Calculated properties

## [Rh(C3H4N2)(H2O)5]³⁺ dissolved in water, octahedral, singlet, ligand bound by 1 ring N, protonated at ring N; ligand, in any protonation state: pyrazole
B3LYP-D4/C-PCM with 12 explicit outer waters results
average Rh–N(ring) bond length: 2.002 Å
average rhodium–water bond length: 2.054 Å
number of hydrogen bonds donated to outer-sphere water molecules: 10
number of solute–outer water hydrogen bonds with the solute as acceptor: 1